First-principles data

- C2N2O6Se2 (C2/c): rVV10 CBM effective mass 0.83 m_0
- UO3 (P6/mmm): rVV10 (remark: doubtful) CBM effective mass 1.90 m_0